formula	case	theory	remark	result
β-Si₃N₄(0001) with 6.0 × 10¹⁴ OH/cm² and 6.0 × 10¹⁴ NH/cm²	etch step (*N)2(*NH)Si(OH) + HF(g) + NH3(g) → (*N)(*NH)SiF(OH) + *NH + NH3(g) (HF breaking the Si-N back bond (to *N), with NH3 as the proton's relay), cell area 1.50 nm²	transition-state theory on HSE06-D3(BJ)//r2SCAN+rVV10 with a CCSD(T) cluster correction	r2SCAN+rVV10 missed its lab check on barriers; a higher saddle may lie on the way; a proton is already shared or passed in the adsorbed state; the saddle covers only a later part of the step; the surface is metastable, as it has a lower form	log10 of the rate constant of crossing the barrier in s⁻¹ (from the adsorbed state, 25 °C) -12.4; log10 of the rate constant of crossing the barrier in s⁻¹ (from the adsorbed state, 250 °C) -1.1; log10 of the rate constant of crossing the barrier in s⁻¹ (from the adsorbed state, 600 °C) 4.9
(101) face of α-cristobalite (SiO₂) bearing 4.9 single silanols (≡Si–OH) per square nanometre	reaction O-H* + SnEt4 → O-SnEt3* + C2H6 (first ligand exchange), cell area 1.63 nm²	transition-state theory on r2SCAN+rVV10	this method missed its lab check on barriers	log10 of the rate constant of crossing the barrier in s⁻¹ (from the adsorbed state, 100 °C) 0.9; log10 of the rate constant of crossing the barrier in s⁻¹ (from the adsorbed state, 200 °C) 3.4; log10 of the rate constant of crossing the barrier in s⁻¹ (from the adsorbed state, 300 °C) 5.0; log10 of the rate constant of crossing the barrier in s⁻¹ (from the adsorbed state, 400 °C) 6.1